Compound & Space group & System & Functional & Remark & Total magnetic moment per cell [μ_B] & Maximum site-projected spin moment [μ_B] \\
\hline
SnGe₅ & No. 186 & point defect Bi_Ge (site 4 of 5), 1 of 40 replaced & hybrid DFT (HSE06) & doubtful & 0.495 & 0.025 \\